DFT results

Task: estimate the r²SCAN result for a Zn atom (neighbours O at 1.92, 2.03 and 2.18 Å; H at 1.67 Å; nearest metal Zn at 3.07 Å; 1.67 Å from the defect) at interstitial H (charge -1; as H on metal; nearest metals Zn at 1.7 Å, Zn at 1.7 Å, In at 2.6 Å, Ga at 3.3 Å and Zn at 3.3 Å) in amorphous InGaZnO4 (remark: not checked against measurements; a learned potential made the glass; usually not the lowest form at this charge; without the cell's charged background, about 0.2 eV higher per unit of positive charge; with the core hole its sign may differ).
Answer: initial-state Zn 1s core-level binding energy shift relative to the Zn average in the defect-free film 0.33 eV and change in the atom's initial-state Zn 1s binding energy on introducing the defect 0.14 eV

Task: estimate the r²SCAN result for a Zn atom (bonded to 5 O; 2.37 Å from the defect) at interstitial H (charge +1; as a hydroxyl; nearest metals Zn at 2.3 Å, Zn at 2.4 Å, Zn at 2.4 Å, Zn at 2.5 Å and Zn at 2.9 Å) in amorphous In-Zn mixed oxide with a molar In-to-Zn ratio of 1:5 (remark: not checked against measurements; a learned potential made the glass; includes a lasting rearrangement of the glass; without the cell's charged background, about 0.2 eV higher per unit of positive charge; with the core hole its sign may differ).
Answer: initial-state Zn 1s core-level binding energy shift relative to the Zn average in the defect-free film -0.30 eV and change in the atom's initial-state Zn 1s binding energy on introducing the defect -0.09 eV

Task: estimate the r²SCAN result for a Zn atom (bonded to 4 O; 3.58 Å from the defect) at an O vacancy holding one H (charge +1; as H on metal; the missing O was bonded to 1 In, 1 Ga and 1 Zn; nearest metals Ga at 1.8 Å, Zn at 2.0 Å, In at 2.5 Å, Zn at 3.3 Å and In at 3.8 Å) in amorphous In-Ga-Zn-O (In:Ga:Zn = 5:1:6) (remark: not checked against measurements; a learned potential made the glass; without the cell's charged background, about 0.2 eV higher per unit of positive charge; with the core hole its sign may differ).
Answer: initial-state Zn 1s core-level binding energy shift relative to the Zn average in the defect-free film 0.11 eV and change in the atom's initial-state Zn 1s binding energy on introducing the defect -0.02 eV

Q: What does r²SCAN give for a Zn atom (bonded to 4 O; 3.75 Å from the defect) at an O vacancy holding two H (charge +2; as one H on metal and a hydroxyl; the missing O was bonded to 1 In and 3 Zn; nearest metals Zn at 2.0 Å, Zn at 2.3 Å, Zn at 2.4 Å, In at 2.4 Å and Zn at 3.2 Å) in amorphous In-Zn mixed oxide with a molar In-to-Zn ratio of 1:3 (remark: not checked against measurements; a learned potential made the glass; without the cell's charged background, about 0.2 eV higher per unit of positive charge; with the core hole its sign may differ)?
A: The initial-state Zn 1s core-level binding energy shift relative to the Zn average in the defect-free film is 0.36 eV and the change in the atom's initial-state Zn 1s binding energy on introducing the defect is 0.06 eV.

Task: estimate the r²SCAN result for a Zn atom (bonded to 4 O; 2.45 Å from the defect) at interstitial H (charge +1; as a hydroxyl; nearest metals Zn at 2.4 Å, Zn at 2.4 Å, In at 2.6 Å, Zn at 2.8 Å and Zn at 2.9 Å) in amorphous In-Ga-Zn-O (In:Ga:Zn = 3:1:1) (remark: not checked against measurements; a learned potential made the glass; without the cell's charged background, about 0.2 eV higher per unit of positive charge; with the core hole its sign may differ).
Answer: initial-state Zn 1s core-level binding energy shift relative to the Zn average in the defect-free film 0.36 eV and change in the atom's initial-state Zn 1s binding energy on introducing the defect 0.22 eV

Q: What does r²SCAN give for a Zn atom (bonded to 4 O; 3.84 Å from the defect) at an O vacancy (charge 0; the missing O was bonded to 4 Zn; nearest metals Zn at 1.6 Å, Zn at 1.7 Å, Zn at 1.7 Å, Zn at 1.9 Å and Zn at 3.7 Å) in amorphous Ga-Zn mixed oxide with a molar Ga-to-Zn ratio of 1:5 (remark: not checked against measurements; a learned potential made the glass; with the core hole its sign may differ)?
A: The initial-state Zn 1s core-level binding energy shift relative to the Zn average in the defect-free film is 0.12 eV and the change in the atom's initial-state Zn 1s binding energy on introducing the defect is 0.02 eV.

Q: What does r²SCAN give for a Zn atom (bonded to 4 O; 3.46 Å from the defect) at an O vacancy holding one H (charge +1; as H on metal; the missing O was bonded to 2 In and 2 Zn; nearest metals Zn at 1.9 Å, In at 2.1 Å, In at 2.3 Å, Zn at 2.9 Å and Zn at 3.5 Å) in amorphous In-Zn mixed oxide with a molar In-to-Zn ratio of 1:2 (remark: not checked against measurements; a learned potential made the glass; without the cell's charged background, about 0.2 eV higher per unit of positive charge; with the core hole its sign may differ)?
A: The initial-state Zn 1s core-level binding energy shift relative to the Zn average in the defect-free film is 0.22 eV and the change in the atom's initial-state Zn 1s binding energy on introducing the defect is 0.07 eV.

Q: What does r²SCAN give for a Zn atom (bonded to 4 O; 3.82 Å from the defect) at an O vacancy (charge +2; the missing O was bonded to 3 In and 1 Zn; nearest metals Zn at 1.9 Å, In at 2.3 Å, In at 2.4 Å, In at 2.6 Å and In at 3.4 Å) in amorphous In-Ga-Zn-O (In:Ga:Zn = 3:1:2) (remark: not checked against measurements; a learned potential made the glass; includes a lasting rearrangement of the glass; without the cell's charged background, about 0.2 eV higher per unit of positive charge; with the core hole its sign may differ)?
A: The initial-state Zn 1s core-level binding energy shift relative to the Zn average in the defect-free film is 0.30 eV and the change in the atom's initial-state Zn 1s binding energy on introducing the defect is 0.29 eV.